With r2SCAN, we obtain for the (110) surface of MgY2Sc in P4mm (12.4 Å film) a near-Fermi-level density of states (DOS, window half-width ≈ 0.2 eV) of 1.564 states/eV per atom.

Calculations on Sc₂SiSe(112̄0) surface in R3̄m (7.6 Å film) with LDA yield a near-Fermi-level density of states (DOS, window half-width ≈ 0.2 eV) of 0.449 states/eV per atom.

With PBEsol, we obtain for a thin film exposing the (101̄0) face of HfAgZn (about 13 Å thick (on the ordered crystal's own axes), with Au for the outermost Ag) a near-Fermi-level density of states (DOS, window half-width ≈ 0.2 eV) of 0.637 states/eV per atom.

With vdW-DF2, we obtain for the (100) surface of Ta2SnSe4 in Imm2 (8.5 Å film) a near-Fermi-level density of states (DOS, window half-width ≈ 0.2 eV) of 0.418 states/eV per atom.

With HSE06, we obtain for Y₅PtAu₄(110) surface in P4/mmm (7.5 Å film) a near-Fermi-level density of states (DOS, window half-width ≈ 0.2 eV) of 0.677 states/eV per atom.

Calculations on a thin film exposing the (010) face of IrRh₂In₃ (about 13 Å thick ({110} on the underlying cubic axes), with Tl for the outermost In) with LDA (VWN) yield a near-Fermi-level density of states (DOS, window half-width ≈ 0.2 eV) of 0.524 states/eV per atom.

Calculations on TaRuRhGe in I4̄m2 with r2SCAN+D3(BJ) yield a near-Fermi-level density of states (DOS, window half-width ≈ 0.2 eV) of 0.247 states/eV per atom and a mean carrier speed at the Fermi energy of 3.647 10⁵ m/s.

Calculations on a thin film exposing the (110) face of RuIr₈ (about 12 Å thick ({100} on the underlying cubic axes), with Au for the outermost Ir) with PBEsol yield a near-Fermi-level density of states (DOS, window half-width ≈ 0.2 eV) of 1.025 states/eV per atom.